Relaxed structures from a DFT study of interstitial Li at the Ga core of the 90° Shockley partial in GaP (F-43m)

They can include metastable forms and reference structures, such as a clean host or a free molecule. Learned potentials proposed many of the starting structures, and made any amorphous part.

The defect in the dipole's cell (Ga288LiP288, charge +1), relaxed in r2SCAN:
577
Lattice="18.8726 -18.9398 0.0166 21.1277 18.9398 -0.0294 0 0 15.4207" pbc="T T T"
Ga 21.84 -15.375 0.011
P 15.072 -13.012 0.011
Ga 17.305 -12.222 0.011
P 10.559 -9.857 0.022
P 17.278 -9.856 0.008
Ga 19.509 -9.072 0.006
P 19.548 -6.707 0.007
P 26.16 -6.718 0.001
Ga 28.376 -5.964 0.02
Ga 8.258 -5.89 0.02
Ga 15.11 -5.912 0.004
Ga 21.777 -5.915 0.003
P 28.439 -3.596 0.016
P 34.831 -3.647 -0.008
P 8.15 -3.527 0.014
P 15.244 -3.549 0.01
P 21.902 -3.549 0.001
Ga 3.649 -2.754 0.014
Ga 17.515 -2.758 0.003
P 17.846 -0.407 0.007
Ga 1.041 0.4 0.014
Ga 7.557 0.411 0.036
P 34.078 2.715 0.003
P 20.342 2.762 -0.003
P 13.819 2.896 -0.008
Ga 16.015 3.614 0.004
Ga 22.583 3.565 -0.006
Ga 36.304 3.565 -0.012
P 22.686 5.924 -0.002
P 29.432 5.866 0.034
P 16.076 5.953 0.006
Ga 18.282 6.724 -0.001
Ga 24.925 6.705 0.003
Ga 31.677 6.688 0.001
P 11.669 9.049 -0.011
P 18.296 9.075 0.003
P 24.955 9.071 -0.001
Ga 13.877 9.812 0.026
Ga 20.506 9.868 -0.005
Ga 27.19 9.862 0.011
P 20.463 12.228 -0.009
P 27.16 12.231 -0.005
Ga 16.047 12.944 -0.006
Ga 22.677 13.02 -0.012
P 22.562 15.38 -0.023
Ga 18.121 16.15 -0.021
P 3.29 -0.4 0.068
Ga 29.417 3.476 0.089
P 13.851 12.158 0.068
Ga 30.659 -2.894 0.224
Ga 13.441 0.61 0.273
P 31.261 -0.601 0.75
Ga 11.161 0.578 1.29
P 33.327 -0.6 1.641
P 11.771 -3.437 1.8
P 10.559 2.825 1.815
P 16.32 -16.169 1.935
Ga 18.538 -15.369 1.938
P 18.427 -13.012 1.936
P 25.04 -12.98 1.911
Ga 13.913 -12.253 1.94
Ga 20.645 -12.224 1.934
P 13.911 -9.866 1.936
P 20.613 -9.863 1.931
P 27.218 -9.86 1.914
Ga 16.157 -9.072 1.939
Ga 22.827 -9.069 1.93
Ga 29.439 -9.141 1.928
P 29.431 -6.807 1.935
P 16.2 -6.699 1.944
P 22.858 -6.711 1.929
P 9.448 -6.633 1.942
Ga 18.448 -5.916 1.936
Ga 25.075 -5.938 1.926
Ga 11.708 -5.826 1.882
P 25.17 -3.576 1.922
P 4.818 -3.53 1.949
P 18.579 -3.549 1.942
Ga 33.749 -2.923 1.933
Ga 27.383 -2.823 1.937
Ga 14.126 -2.701 1.909
Ga 20.828 -2.748 1.926
P 27.709 -0.462 1.867
P 21.153 -0.394 1.908
Ga 23.417 0.408 1.857
Ga 37.748 0.412 1.893
P 4.069 2.765 1.919
P 17.049 2.764 1.929
P 23.702 2.76 1.911
Ga 32.837 3.435 1.932
Ga 25.981 3.525 1.919
Ga 6.235 3.615 1.891
Ga 19.264 3.561 1.928
Ga 12.718 3.675 1.902
P 32.793 5.84 1.92
P 19.363 5.92 1.927
P 26.056 5.898 1.925
P 12.765 5.999 1.924
Ga 8.366 6.742 1.873
Ga 14.981 6.718 1.934
Ga 21.583 6.718 1.926
P 14.985 9.059 1.949
P 21.614 9.081 1.925
P 28.334 9.066 1.939
Ga 17.188 9.845 1.932
Ga 23.839 9.874 1.926
P 17.148 12.198 1.931
P 23.809 12.24 1.919
Ga 19.344 13.002 1.92
Ga 26.037 13.044 1.926
P 19.23 15.361 1.906
Ga 21.422 16.169 1.904
P 21.1 18.53 1.905
Ga 9.439 -9.031 1.954
Ga 31.627 -6.058 2.039
Ga 7.046 -2.684 1.986
P 14.655 -0.388 1.996
Ga 4.442 0.41 1.976
Ga 16.852 0.404 1.959
Ga 28.311 6.675 1.966
P 6.735 -0.327 2.092
P 30.491 2.656 2.067
P 31.587 -3.719 2.172
Ga 29.861 0.366 2.378
P 11.322 -0.355 3.516
Ga 26.604 0.385 3.746
Ga 34.296 0.388 3.715
Ga 26.116 -9.113 3.847
P 12.815 -6.634 3.839
Ga 24.122 -2.766 3.846
Ga 10.749 -2.646 3.777
P 24.397 -0.408 3.82
P 36.591 -0.414 3.759
Ga 1.067 0.405 3.838
P 34.048 2.738 3.838
P 13.747 2.766 3.814
P 7.283 2.888 3.833
Ga 22.595 3.56 3.843
Ga 36.297 3.553 3.825
Ga 9.48 3.655 3.766
P 22.698 5.926 3.848
P 9.469 5.993 3.79
Ga 11.672 6.745 3.849
Ga 24.938 6.715 3.85
P 24.976 9.09 3.849
P 20.455 12.216 3.847
P 27.217 12.291 3.847
Ga 22.668 13.011 3.844
P 22.548 15.37 3.833
Ga 18.121 16.169 3.825
P 19.647 -16.175 3.863
Ga 21.852 -15.376 3.866
P 15.067 -13.023 3.863
P 21.744 -13.02 3.86
Ga 17.302 -12.23 3.861
Ga 23.947 -12.228 3.853
P 10.559 -9.866 3.875
P 17.279 -9.865 3.861
P 23.908 -9.876 3.854
Ga 19.509 -9.077 3.858
Ga 12.793 -9.029 3.856
P 26.118 -6.773 3.854
P 19.55 -6.713 3.858
Ga 28.338 -6.091 3.862
Ga 15.083 -5.876 3.867
Ga 21.775 -5.917 3.854
Ga 8.333 -5.773 3.875
P 28.331 -3.769 3.851
P 21.897 -3.555 3.851
P 34.838 -3.621 3.877
P 15.182 -3.504 3.876
P 8.354 -3.358 3.875
Ga 3.628 -2.764 3.866
Ga 17.477 -2.739 3.865
P 3.297 -0.405 3.859
P 17.838 -0.392 3.916
Ga 13.528 0.392 3.894
Ga 20.094 0.406 3.866
P 27.077 2.716 3.871
P 20.353 2.762 3.851
Ga 15.955 3.548 3.851
P 16.047 5.907 3.859
P 29.427 5.859 3.919
Ga 18.26 6.696 3.854
Ga 31.678 6.677 3.856
P 11.665 9.079 3.855
P 18.285 9.053 3.855
Ga 13.885 9.803 3.885
Ga 20.495 9.856 3.853
Ga 27.217 9.901 3.859
P 13.868 12.139 3.925
Ga 16.048 12.96 3.865
Ga 29.402 3.47 3.986
Ga 30.446 -2.923 4.102
Ga 7.725 0.583 4.095
P 29.879 -0.615 4.646
Ga 9.946 0.579 5.156
P 27.804 -0.606 5.513
P 33.419 -0.466 5.69
Ga 37.724 0.401 5.698
P 10.524 2.822 5.676
Ga 12.724 3.579 5.747
Ga 8.372 6.731 5.734
P 21.113 18.54 5.73
P 16.299 -16.177 5.784
Ga 18.525 -15.38 5.788
P 18.419 -13.019 5.791
P 25.039 -12.98 5.792
Ga 13.947 -12.214 5.791
Ga 20.638 -12.231 5.788
P 20.606 -9.87 5.788
P 27.221 -9.864 5.773
P 13.926 -9.84 5.781
Ga 16.169 -9.061 5.786
Ga 22.82 -9.078 5.78
Ga 29.435 -9.12 5.801
Ga 9.439 -9.031 5.801
P 29.43 -6.783 5.81
P 16.209 -6.695 5.781
P 22.847 -6.722 5.783
P 9.448 -6.635 5.799
Ga 25.063 -5.963 5.782
Ga 18.454 -5.915 5.784
Ga 11.704 -5.819 5.783
P 4.798 -3.555 5.784
P 18.585 -3.554 5.78
P 25.136 -3.61 5.781
P 11.759 -3.426 5.782
Ga 27.345 -2.915 5.761
Ga 20.832 -2.752 5.78
Ga 33.731 -2.832 5.789
Ga 7.013 -2.697 5.783
Ga 14.082 -2.679 5.824
P 6.477 -0.382 5.849
P 21.161 -0.4 5.787
Ga 4.287 0.401 5.817
Ga 16.69 0.407 5.833
Ga 23.391 0.418 5.766
P 4.064 2.768 5.78
P 17.027 2.758 5.782
P 23.685 2.769 5.779
Ga 19.255 3.549 5.775
Ga 32.919 3.543 5.804
Ga 6.242 3.614 5.782
Ga 25.949 3.552 5.774
P 12.754 5.932 5.762
P 19.358 5.912 5.78
P 26.045 5.918 5.785
P 32.842 5.911 5.782
Ga 14.964 6.695 5.788
Ga 21.581 6.708 5.776
Ga 28.297 6.7 5.82
P 14.979 9.042 5.808
P 21.611 9.071 5.777
P 28.329 9.082 5.794
Ga 17.186 9.829 5.783
Ga 23.837 9.861 5.776
P 17.153 12.181 5.782
P 23.801 12.225 5.77
Ga 19.344 13.007 5.772
Ga 26.027 13.026 5.769
P 19.23 15.37 5.758
Ga 21.424 16.176 5.759
Ga 31.636 -6.046 5.865
P 31.604 -3.704 5.95
P 14.392 -0.328 5.943
P 30.685 2.703 5.927
Ga 31.283 0.408 6.232
P 9.792 -0.372 7.371
Ga 10.396 -2.665 7.615
P 24.552 -0.407 7.631
Ga 26.856 0.389 7.583
Ga 34.533 0.373 7.571
Ga 9.492 3.63 7.618
P 19.637 -16.176 7.718
Ga 21.841 -15.376 7.717
P 15.071 -13.011 7.721
P 21.747 -13.014 7.716
Ga 17.305 -12.222 7.721
Ga 23.942 -12.187 7.706
P 10.559 -9.856 7.732
P 17.277 -9.856 7.717
P 23.921 -9.838 7.708
Ga 19.509 -9.071 7.716
Ga 26.137 -9.073 7.699
Ga 12.801 -9.05 7.712
P 12.841 -6.67 7.691
P 19.547 -6.706 7.715
P 26.16 -6.719 7.71
Ga 28.376 -5.964 7.73
Ga 8.261 -5.878 7.725
Ga 15.102 -5.903 7.711
Ga 21.776 -5.915 7.712
P 28.44 -3.596 7.726
P 34.831 -3.647 7.703
P 8.173 -3.516 7.721
P 15.231 -3.542 7.705
P 21.902 -3.549 7.709
Ga 3.65 -2.755 7.722
Ga 17.502 -2.755 7.71
Ga 24.132 -2.755 7.703
P 17.84 -0.406 7.71
P 36.737 -0.421 7.658
Ga 1.042 0.4 7.721
Ga 7.588 0.4 7.747
Ga 20.072 0.407 7.694
P 27.114 2.735 7.676
P 34.078 2.715 7.714
P 7.332 2.78 7.689
P 20.34 2.761 7.706
P 13.816 2.889 7.701
Ga 16.01 3.611 7.708
Ga 22.581 3.565 7.704
Ga 36.304 3.565 7.698
P 22.685 5.924 7.708
P 29.432 5.866 7.744
P 9.463 5.969 7.657
P 16.076 5.951 7.716
Ga 11.673 6.713 7.686
Ga 18.281 6.723 7.708
Ga 24.925 6.705 7.713
Ga 31.677 6.689 7.711
P 11.669 9.05 7.699
P 18.297 9.075 7.713
P 24.956 9.072 7.709
Ga 13.877 9.812 7.736
Ga 20.506 9.868 7.705
Ga 27.191 9.865 7.721
P 20.463 12.228 7.701
P 27.163 12.235 7.704
Ga 16.047 12.944 7.704
Ga 22.677 13.02 7.698
P 22.563 15.38 7.688
Ga 18.121 16.15 7.689
P 3.289 -0.401 7.771
Ga 29.417 3.477 7.799
P 13.851 12.158 7.779
Ga 30.659 -2.894 7.935
Ga 13.407 0.591 7.939
P 31.262 -0.601 8.46
Ga 11.176 0.604 8.977
P 33.327 -0.6 9.352
P 11.772 -3.424 9.499
P 10.552 2.834 9.534
P 16.32 -16.169 9.644
Ga 18.538 -15.369 9.647
P 18.427 -13.011 9.645
P 25.038 -12.976 9.619
Ga 20.645 -12.224 9.642
P 13.91 -9.864 9.645
P 20.613 -9.863 9.64
P 27.218 -9.859 9.623
Ga 16.157 -9.072 9.647
Ga 22.827 -9.069 9.639
Ga 29.439 -9.141 9.638
P 29.431 -6.807 9.646
P 16.2 -6.699 9.648
P 22.859 -6.711 9.638
P 9.449 -6.629 9.648
Ga 18.448 -5.916 9.645
Ga 25.075 -5.939 9.636
Ga 11.707 -5.816 9.585
P 25.17 -3.576 9.631
P 18.58 -3.55 9.645
Ga 33.75 -2.923 9.643
Ga 27.383 -2.823 9.647
Ga 14.125 -2.704 9.609
Ga 20.828 -2.748 9.634
P 27.71 -0.462 9.577
P 21.153 -0.394 9.614
Ga 23.417 0.408 9.566
Ga 37.748 0.412 9.602
P 4.065 2.766 9.627
P 17.047 2.763 9.636
P 23.702 2.761 9.62
Ga 32.837 3.436 9.642
Ga 25.982 3.525 9.629
Ga 6.23 3.619 9.587
Ga 19.264 3.56 9.636
Ga 12.715 3.676 9.602
P 32.793 5.84 9.63
P 19.363 5.919 9.637
P 26.057 5.899 9.635
P 12.765 6 9.634
Ga 8.365 6.744 9.578
Ga 14.981 6.719 9.642
Ga 21.583 6.718 9.636
P 21.614 9.08 9.635
P 28.335 9.068 9.649
Ga 17.188 9.845 9.642
Ga 23.839 9.873 9.635
P 17.148 12.198 9.641
P 23.809 12.239 9.629
Ga 19.344 13.002 9.63
Ga 26.037 13.044 9.633
P 19.23 15.361 9.617
Ga 21.422 16.169 9.613
P 21.1 18.53 9.613
Ga 13.913 -12.252 9.651
Ga 9.439 -9.028 9.662
Ga 31.627 -6.058 9.75
P 4.819 -3.53 9.658
Ga 7.049 -2.688 9.682
P 14.648 -0.391 9.681
Ga 4.428 0.41 9.681
Ga 16.847 0.403 9.659
Ga 28.312 6.676 9.675
P 14.985 9.06 9.659
P 6.715 -0.333 9.787
P 30.491 2.656 9.777
P 31.587 -3.719 9.883
Ga 29.861 0.366 10.088
P 11.307 -0.34 11.252
Ga 34.297 0.387 11.425
P 12.817 -6.63 11.544
Ga 10.733 -2.658 11.468
P 24.398 -0.408 11.53
P 36.592 -0.414 11.47
Ga 1.063 0.405 11.548
Ga 26.605 0.385 11.456
P 34.049 2.737 11.548
P 13.748 2.775 11.522
P 7.269 2.906 11.541
Ga 36.298 3.553 11.535
Ga 9.47 3.671 11.472
P 9.464 6.004 11.501
P 22.547 15.37 11.543
Ga 18.121 16.169 11.536
P 19.645 -16.174 11.573
Ga 21.849 -15.375 11.575
P 15.068 -13.023 11.572
P 21.743 -13.019 11.57
Ga 17.303 -12.23 11.571
Ga 23.945 -12.226 11.562
P 10.559 -9.865 11.584
P 17.279 -9.865 11.57
P 23.908 -9.875 11.564
Ga 19.51 -9.078 11.568
Ga 26.116 -9.112 11.556
Ga 12.794 -9.029 11.566
P 26.118 -6.772 11.564
P 19.551 -6.714 11.567
Ga 28.338 -6.091 11.572
Ga 15.089 -5.886 11.575
Ga 21.776 -5.917 11.564
Ga 8.333 -5.777 11.58
P 28.33 -3.769 11.561
P 21.898 -3.556 11.56
P 34.838 -3.621 11.587
P 15.198 -3.514 11.569
P 8.348 -3.359 11.583
Ga 3.626 -2.764 11.573
Ga 24.123 -2.767 11.555
Ga 17.491 -2.742 11.572
P 3.291 -0.405 11.569
P 17.844 -0.393 11.615
Ga 13.559 0.409 11.573
Ga 20.102 0.407 11.573
P 27.077 2.716 11.581
P 20.355 2.764 11.559
Ga 15.96 3.553 11.555
Ga 22.597 3.561 11.552
P 16.047 5.91 11.568
P 22.699 5.926 11.558
P 29.427 5.86 11.629
Ga 11.672 6.746 11.558
Ga 18.261 6.697 11.563
Ga 24.939 6.716 11.56
Ga 31.679 6.677 11.566
P 11.665 9.079 11.566
P 18.285 9.053 11.565
P 24.977 9.09 11.559
Ga 13.885 9.803 11.595
Ga 20.495 9.856 11.562
Ga 27.217 9.901 11.568
P 13.868 12.139 11.636
P 20.455 12.216 11.557
P 27.217 12.291 11.557
Ga 16.048 12.96 11.575
Ga 22.667 13.011 11.554
Ga 29.402 3.47 11.696
Ga 30.446 -2.923 11.813
Ga 7.645 0.596 11.78
P 29.879 -0.614 12.356
Ga 9.845 0.633 12.818
P 27.804 -0.606 13.223
P 33.419 -0.466 13.401
Ga 37.724 0.401 13.409
P 10.512 2.833 13.387
Ga 8.369 6.736 13.447
P 21.112 18.54 13.442
P 16.299 -16.177 13.495
Ga 18.525 -15.38 13.5
P 18.419 -13.019 13.502
P 25.036 -12.975 13.504
Ga 13.947 -12.215 13.5
Ga 20.638 -12.231 13.5
P 20.606 -9.87 13.498
P 27.22 -9.86 13.485
P 13.927 -9.841 13.49
Ga 16.171 -9.065 13.497
Ga 22.82 -9.078 13.491
Ga 29.435 -9.12 13.512
Ga 9.441 -9.034 13.511
P 29.43 -6.782 13.52
P 16.213 -6.698 13.492
P 22.847 -6.722 13.494
P 9.447 -6.633 13.509
Ga 25.063 -5.963 13.492
Ga 18.458 -5.917 13.494
Ga 11.711 -5.847 13.498
P 4.793 -3.557 13.494
P 18.59 -3.555 13.491
P 25.136 -3.61 13.492
P 11.764 -3.427 13.495
Ga 27.345 -2.914 13.472
Ga 20.837 -2.752 13.49
Ga 33.731 -2.832 13.499
Ga 7.006 -2.7 13.489
Ga 14.146 -2.715 13.529
P 21.163 -0.4 13.496
Ga 4.271 0.402 13.53
Ga 16.745 0.425 13.54
Ga 23.394 0.418 13.476
P 4.058 2.769 13.492
P 17.031 2.772 13.491
P 23.686 2.77 13.489
Ga 32.92 3.543 13.514
Ga 6.232 3.621 13.495
Ga 12.722 3.576 13.456
Ga 19.264 3.553 13.485
Ga 25.95 3.553 13.484
P 12.751 5.93 13.473
P 19.36 5.915 13.49
P 26.046 5.918 13.495
P 32.842 5.911 13.492
Ga 14.963 6.694 13.499
Ga 21.583 6.709 13.486
Ga 28.299 6.7 13.531
P 14.978 9.041 13.519
P 21.611 9.072 13.488
P 28.33 9.083 13.504
Ga 17.185 9.828 13.493
Ga 23.837 9.861 13.486
P 17.153 12.18 13.492
P 23.801 12.225 13.48
Ga 19.344 13.006 13.483
Ga 26.026 13.024 13.479
P 19.229 15.37 13.468
Ga 21.424 16.176 13.469
Ga 31.636 -6.046 13.575
P 6.461 -0.385 13.559
P 14.43 -0.331 13.649
P 30.685 2.703 13.637
P 31.604 -3.704 13.66
Li 11.936 -0.791 13.752
Ga 31.284 0.408 13.942
P 9.777 -0.386 15.079
P 24.551 -0.407 15.342
Ga 26.856 0.389 15.293
Ga 34.533 0.373 15.282
Ga 9.49 3.636 15.335
P 19.637 -16.175 15.43
P 21.747 -13.013 15.428
Ga 23.942 -12.187 15.421
P 23.921 -9.838 15.42
Ga 12.803 -9.056 15.422
Ga 26.137 -9.073 15.412
P 12.847 -6.674 15.407
Ga 24.132 -2.754 15.414
Ga 10.367 -2.711 15.369
P 36.737 -0.422 15.369
Ga 20.08 0.408 15.406
P 27.114 2.735 15.387
P 7.329 2.787 15.399
P 9.461 5.972 15.369
Ga 11.673 6.713 15.398
